DFT results

compound; space group; theory; E_f [eV atom⁻¹]
LaO; P4/nmm; vdW-DF3-opt2; -2.95
BaCuH3; Pm-3m; r2SCAN+rVV10; -0.38